Simulation summary

Compound  Symmetry  Method  Absorption of a small sphere in water (400 to 700 nm) [μm²/μm³]  Absorption of a small sphere in water (700 to 1350 nm) [μm²/μm³]
Hf<sub>2</sub>Zr<sub>2</sub>Ti<sub>3</sub>  C2/m  DFT-r2SCAN  13  4.0
Nb<sub>5</sub>VMo<sub>6</sub>  Immm  DFT-r2SCAN  11  3.8
Ni2AuAl  P4/mmm  DFT-r2SCAN  17  3.0
ScRu<sub>3</sub>B<sub>4</sub>  Cmcm  DFT-r2SCAN  8.1  2.1
CaRuAl4  Pmma  DFT-r2SCAN  13  8.3
La3PdAl3Ge2  P-62m  DFT-r2SCAN  13  3.8
Sc4GaS2  Cmcm  DFT-r2SCAN  21  7.7
ZrPtCu  I4mm  DFT-r2SCAN  10  4.5